Calculated properties

Bi3SbSe3Te3 [Cm]; LDA; average volume per atom 29.8 Å³ per atom
cubic lithium zinc phosphide (LiZnP) [F4̄3m, no. 216], +1% [001] uniaxial strain; GW (G0W0 from PBE); computed minimum direct energy gap 2.425 eV
monoclinic Sn₄Ag₃Rh [P2/m, no. 10]; GGA-PBEsol; average distance from the Rh site to its 8 nearest neighbors 2.712 Å
MgZnO2 [R-3m], -1% uniaxial strain along [11-20]; rigid-ion Morse (force field) (remark: without LO-TO splitting); top zone-centre optical mode 712 cm⁻¹
hexagonal AlInO₃ [P6₃/mmc, no. 194]; HSE; computed band gap E_g 3.76 eV
trigonal VWGdO₆ [P3̄1c, no. 163]; PBE+U; maximum site-projected spin moment 6.850 μ_B
rhombohedral RuBiO₃ [R3m, no. 160]; r²SCAN; near-Fermi-level density of states (DOS, window half-width ≈ 0.2 eV) 0.647 states/eV per atom
tetragonal Ti₂PbCaO₆ [I4̄2m, no. 121]; SevenNet-0 (machine-learned potential); average volume per atom 12.0 Å³ per atom